{"formula": "clean Mo(110) surface", "case": "full inhibitor layer of aniline (bound by aniline → C6H6N* + ½ H2), surface cell area 1.54 nm², 2.6 molecules nm⁻²", "xc": "r²SCAN+rVV10", "mean d_N-Mo at the adsorbate-surface interface [Å]": 2.29, "mean d_C-Mo at the adsorbate-surface interface [Å]": 2.43, "average Bader charge on each molecule's largest adsorbed fragment [e]": -1.66, "dipole moment change per cell with respect to the uninhibited surface (positive end outward = positive) [e Å]": 1.37}